- monoclinic HfO2 (P2_1/c), pair made of Sr replacing Hf and S replacing O, charge +2, on the O site with 3 Hf at 2.04 to 2.14 Å, atom: O with 1 S at 1.65 Å, 2 Hf at 2.10 to 2.39 Å and 1 Sr at 2.44 Å, 1.6 Å from the defect: r2SCAN ΔSCF (remark: such values missed their lab check) O 1s core-level shift relative to the same site in the perfect crystal 2.36 eV, ΔE_B(O 1s) relative to the perfect-crystal O site average 2.12 eV, initial-state O 1s binding-energy shift with respect to the corresponding site in the pristine crystal 2.41 eV, final-state term of the O 1s CLS (referenced to the equivalent site in the defect-free bulk) -0.05 eV
- 4H-SiC (P63mc), S on C's site next to interstitial N, on the hexagonal site of C, net spin 0 μB at charge +1 and 1 μB at charge 0, in a metastable form at charge 0: HISS + one-dimensional multiphonon theory with HSE06 coupling (remark: one charge is never the lowest (negative U); from an extrapolated curve; near or past the s-wave limit, so it only shows fast capture; such values missed their lab check badly, and real capture can be far faster) electron capture cross-section σ_n at 300 K via direct multiphonon emission, defect charge q = +1 before capture 2.6e-13 cm²
- zirconium impurity at the CSL Σ5 (310)[001] symmetric tilt boundary in fcc aluminum, substituted for the most compressed Al atom, one solute atom per 1.01 nm² of grain boundary: DFT-r2SCAN (remark: this method missed its lab check; may depend on the cell's size) segregation energy relative to a substitutional site in bulk Al (negative = favorable segregation) 0.03 eV
- ordered AlSb0.125As0.875 (F-43m), C replacing Al, ordered alloy, 16e Wyckoff site, mixed As3Sb1 coordination shell, average bond length 2.49 Å: DD-RSH-CAM (remark: this method missed its lab check on levels) zero-phonon line (ZPL) for hole capture at q = 0 1.24 eV, relaxation energy E_rel (hole capture, initial charge 0) 0.15 eV, average phonon energy for hole capture in charge state 0 35 meV, lower bound on the Huang–Rhys factor S for hole capture in charge state 0 4.2, ΔE_b (classical, nonradiative hole capture, q = 0) 2.00 eV, peak photon energy emitted if hole capture by the 0 charge state is radiative 1.09 eV
- Co(0001) carrying one adatom, reaction Co(hfac)* → Co(hfac)(g) at the added Co atom (originally bonded to 3 Co), cell area 1.31 nm²: RPBE//r2SCAN+rVV10 (remark: not checked against measurements; a state may be metastable) E_des of the etch product 0.79 eV
- rutile SnO2 (P42/mnm), Nb on Sn's site next to Zn on Sn's site, charge +1, spin 1, about C1 symmetry, nucleus: Zn with 4 O at 1.93 to 2.22 Å, part of the defect, 2.32 Å from the atom with the most spin: r2SCAN on HSE06 geometries (remark: the isotropic part lacks core polarization) ⁶⁷Zn isotropic hyperfine interaction A_iso -8.82 MHz, axial component (A∥ − A_iso)/2 of the ⁶⁷Zn hyperfine tensor 0.78 MHz
- gas-phase dissociation RuH(iPr-amd)(CO)2⁻ → RuH(CO)2⁻ + iPr-amd, iPr-amd: N,N'-diisopropylacetamidinato: ωB97M-V//ωB97X-D3(BJ) (remark: not checked against measurements) dissociation energy at 0 K 3.40 eV
- a-InZnO (In:Zn = 2:1), O atom (of a hydroxyl; neighbours In at 2.08 Å (which has 5 O), In at 2.10 Å (5 O); H at 0.997 Å; 1.0 Å from the defect) at interstitial H (charge +1; as a hydroxyl; nearest metals Zn at 2.5 Å, In at 2.6 Å, In at 2.7 Å, In at 3.1 Å and Zn at 3.1 Å): DFT-r2SCAN (remark: such values missed their lab check; a learned potential made the glass; includes a lasting rearrangement of the glass; the sign means little, as η is near 1) ¹⁷O C_Q 5.52 MHz, asymmetry parameter η of the electric field gradient tensor 0.85